- scandium bismuth selenide (ScBi3Se6) (P21/m, No. 11), (010) facet, 6.0 Å film: PBEsol specific surface energy 0.55 J m⁻²
- AgAsO3(110) slab (C2/m, No. 12), 8.2 Å film: TASK computed minimum vertical band gap 2.501 eV
- Ag3Zn4Al4 intermetallic (P-1, No. 2), neutral Zn on the Al site (next to 4 Ag, 3 Al and 5 Zn), 33-atom cell: PBEsol average DOS within approximately ±0.4 eV of the Fermi level 0.308 states/eV per atom
- Cs5Br3I2 (C2/m), Se substituting for I, 1 in 6: HSE06 (remark: doubtful) largest atomic spin magnetic moment 0.898 Bohr magnetons
- Ta2AuAl intermetallic (P4/mmm, No. 123), (110) facet, 8.1 Å film: LDA (remark: doubtful: it includes the strain energy of another functional's geometry) specific surface energy 2.42 J m⁻²
- LiPF6 (lithium hexafluorophosphate) (Fm-3m, No. 225), (110) facet, 12.9 Å film: HISS computed energy band gap 10.64 eV
- rubidium sodium sulfide (RbNaS) (P4/nmm, No. 129), (100) facet, 9.3 Å film: SCAN IP 3.63 eV
- Nb2MnPd intermetallic (P4/mmm, No. 123): r2SCAN lattice constant a 2.908 angstrom, unit-cell parameter c 7.249 angstrom, theoretical density 9.406 g cm⁻³, average nearest-neighbor distance ⟨dNN⟩ 2.673 angstrom, closest atom–atom distance 2.600 angstrom
- La4PS3 (I4/mmm, No. 139): HSE06 second-order elastic constant C33 201.4 GPa, second-order elastic constant C44 31.78 GPa, polycrystalline Poisson's ratio ν (Hill average) 0.259, vL (polycrystal) 5.207 km s⁻¹, speed of sound (shear waves, polycrystal) 2.971 km s⁻¹, elastic Debye temperature θD 332.9 K
- WRh2 intermetallic (I41/amd, No. 141), (001) facet, 17.2 Å film: r²SCAN+SOC specific surface energy 3.31 J m⁻²
- Sr5Mg intermetallic (R32, No. 155): r2SCAN average DOS within approximately ±0.2 eV of the Fermi level 1.115 states/eV per atom
- scandium zirconium sulfide (Sc6ZrS8) (Fm-3m, No. 225), Se substituting for S (6-fold site), 1 in 32: PBEsol average DOS within approximately ±0.4 eV of the Fermi level 0.500 states/eV per atom
- rubidium strontium tantalum oxide (RbSr2TaO5) (Immm, No. 71), (010) facet, 9.4 Å film: HSE06 EA 3.12 eV
- ZnAl intermetallic (P4/mmm, No. 123): vdW-DF-C09 average DOS within approximately ±0.4 eV of the Fermi level 0.321 states/eV per atom
- Ag2Cu2In intermetallic (R-3m, No. 166), (10-11) facet, 10.0 Å film: r²SCAN+D3(BJ)-ATM average DOS within approximately ±0.2 eV of the Fermi level 0.280 states/eV per atom
- AsB5P2Sb2 (P1, No. 1): r2SCAN directional harmonic mean hole mass ⟨1/mh*⟩⁻¹ 0.303 m_e, polycrystalline shear modulus in the Voigt-Reuss-Hill approximation 127.4 GPa, Young's modulus E in the Hill approximation 290.3 GPa, polycrystalline Poisson's ratio ν (Hill average) 0.139, hardness (Vickers, empirical estimate) 19.23 GPa, vL (polycrystal) 7.781 km s⁻¹
- As5GaIn5Sb (Cm, No. 8), S substituting for As (site 1 of 5), 1 in 15: HSE06 (remark: doubtful) substitution energy 0.43 eV
- CrRh4 intermetallic (I4/m, No. 87): rVV10 (remark: doubtful: it includes the strain energy of another functional's geometry) formation energy 0.00 eV/atom
- PtNi2Sn4 intermetallic (R-3m, No. 166), (10-11) facet, 10.7 Å film: PET-OMat-S (machine-learned potential) specific surface energy 0.80 J m⁻²
- MnFe3Co2Ni4 intermetallic (Pmm2, No. 25): SevenNet-0 (machine-learned potential) polycrystalline shear modulus in the Voigt-Reuss-Hill approximation 62.85 GPa, Young's modulus E in the Hill approximation 166.3 GPa, frequency of the highest optical mode at Γ in the computed cell 285.8 cm-1, mixing energy relative to MnFe5Ni4 and MnCo5Ni4 in the Pmmm structure 1.613 meV atom⁻¹, polycrystalline Poisson's ratio ν (Hill average) 0.323, vL (polycrystal) 5.230 km s⁻¹
- strontium hafnium arsenide (SrHf3As4) (P63/mmc, No. 194), neutral As vacancy (next to 3 Hf and 3 Sr), 48-atom cell, from the pure elements: r²SCAN+D3(BJ) E_form 3.54 eV
- C15 Co2Ti: r²SCAN-L magnetization M 0.51 μB per atom
- niobium rhenium sulfide (NbReS4) (P-1, No. 2), two-dimensional crystal, 1 layer: PET-OMAD-S (machine-learned potential) (remark: doubtful: it includes the strain energy of another functional's geometry) formation energy -0.83 eV/atom
- Cd4SeTeS2 (Amm2): PET-OMAD-S (machine-learned potential) volume 27.8 A^3/atom